Computed values

- cleavage of the Si-N bond in Si(NH₂)F₂-NHSiH₃ (Si3N4 cluster model) by aqueous HF in the presence of H₃PO₄, 3 further explicit waters, etchant at 1 mol/L, its parts already together, associative path: ωB97M-V/SMD//B3LYP-D4 (remark: this method missed its lab check) Gibbs energy of the fourth intermediate relative to the separated reactants (adduct, 25 °C) -18.9 kJ/mol, Gibbs energy of the fifth transition state relative to the separated reactants (Si-O forms, 25 °C) -17.2 kJ/mol, Gibbs energy of the fifth intermediate relative to the separated reactants (adduct, 25 °C) -82.7 kJ/mol, Gibbs energy of the sixth transition state relative to the separated reactants (Si-N breaks and H transfer, 25 °C) -42.0 kJ/mol, Gibbs energy of the product complex relative to the separated reactants (25 °C) -85.4 kJ/mol
- H₃PO₄-facilitated splitting of the Si–N linkage of Si(NH₂)₃-NH₂ (a molecular model of silicon nitride) by water in aqueous media, 3 further explicit waters, etchant at 1 mol/L, associative path: DLPNO-CCSD(T)/CBS//B3LYP-D4 plus ωB97M-V/SMD solvation (remark: this method missed its lab check) Gibbs energy of the fourth intermediate relative to the separated reactants (adduct, 25 °C) -64.2 kJ/mol, Gibbs energy of the fourth transition state relative to the separated reactants (Si-N breaks, 25 °C) -24.4 kJ/mol
- cleavage of the Si–N bond of the silicon nitride cluster model SiF₃-N(SiH₃)₂ by HF in aqueous solution, 6 further explicit waters, etchant at 1 mol/L, associative path: r²SCAN-D4/SMD//B3LYP-D4 (remark: this method missed its lab check) Gibbs energy of the fourth intermediate relative to the separated reactants (adduct, 25 °C) -28.9 kJ/mol, Gibbs energy of the fifth transition state relative to the separated reactants (Si-N breaks, 25 °C) -16.8 kJ/mol, Gibbs energy of the product complex relative to the separated reactants (25 °C) -32.7 kJ/mol